r2SCAN predicts that Cs3Gd2O5 (Pm) has a volume of 20 Å³/atom.
PBE predicts that Sn₆Fe₆Zr (P6/mmm) has a volume of 17 Å³/atom.
r2SCAN predicts that PdNaGe (P2₁3) has a volume of 23 Å³/atom.
r2SCAN predicts that FeIr (I41/amd) has a volume of 13 Å³/atom.
r²SCAN+rVV10 predicts that K2GaF5 (I4mm) has a volume of 17 Å³/atom.
r2SCAN gives Au₅Rb₄ (R-3m) a volume of 33 Å³/atom.
r2SCAN gives InZr₂Hf₂ (Cmmm) a volume of 22 Å³/atom.
PBE gives LiMgFeF6 (P42nm) a volume of 11 Å³/atom.